Simulation summary

r2SCAN ΔSCF on r2SCAN+rVV10 geometries predicts that an O atom (bonded to C, and to 2 La of the surface) of intact adsorbed acetic acid on bare hexagonal La2O3(0001) (coverage 0.83 per nm²) (remark: not checked against measurements; at best metastable, as a reacted form is lower) has an initial-state component of the O 1s binding energy shift with respect to O bound to C in gaseous AcOH of -1.16 eV.